wurtzite CdS (P63mc), (11-20) surface, 6.2 Å film
functional: PBE
remark: doubtful: it includes the strain energy of another functional's geometry
E$_{surf}$: 0.35 J/m²